Calculated properties

HISS run on Si vacancy near the interface of nitrided SiO2 on the polar faces of 4H-SiC, 6.4 Å into the 4H-SiC from interface 2, the C face, (000-1), of 4H-SiC against nitrided SiO2, at a site bonded to 4 C (remark: one site in one model; a metastable level in HSE06; the defect moves or rebonds away from this site; the same calculation in HSE06 missed its lab check) finished: transition level above valence band of 4H-SiC (+1/-1) = 2.12 eV